Simulation summary

With DFT-LDA, we obtain for Sr2CoO2Br2 (#139) a mean density of states in a window of roughly ±0.4 eV centred on E_F of 0.600 states/eV per atom, a spin polarisation near the Fermi level of -84.98 % and a largest atomic spin magnetic moment of 2.076 Bohr magnetons.
Calculations on Ag11CuSn3Sb (#25) with BEEF-vdW yield a mean density of states in a window of roughly ±0.4 eV centred on E_F of 0.266 states/eV per atom.